formula, space group, functional, mean Bader basin volume (C) [Å³], mean Bader basin volume (H) [Å³], mean Bader basin volume (S) [Å³], mean Bader basin volume (I) [Å³]
triclinic C₁₈H₁₆IS₈, P1̄, r2SCAN+rVV10, 9.9, 6.5, 23.4, 54.4